Within ωB97M(2) with measured sublimation enthalpies, the reaction Mo((CH3)3CN)2(N(CH3)2)2(g) + 4 O2(g) → Mo(s) + 2 CH3C(CH2)CH3(g) + 4 CO2(g) + 7 H2(g) + 2 N2(g) (remark: the same calculation in ωB97M-V missed its lab check) is found to have a ΔH(298 K) of reaction of -15.03 eV.
Within ωB97M-V with measured sublimation enthalpies, the reaction Ru(CH2CHCHCH2)(CO)3(g) + 1/3 (CH3)3CNH2(g) → Ru(s) + CH2CHCHCH2(g) + 5/6 CH3CCH(g) + 3/2 CO2(g) + 1/3 HCN(g) (remark: this method missed its lab check) is found to have a ΔH(298 K) of reaction of 1.18 eV.
Within ωB97M-V with measured sublimation enthalpies, the reaction Rh(MeCp)(chd)(g) + 1/2 chd(g) → Rh(s) + 5/2 C6H6(g) + 2 H2(g) (chd: 1,3-cyclohexadiene) (remark: this method missed its lab check) is found to have a ΔH(298 K) of reaction of -0.96 eV.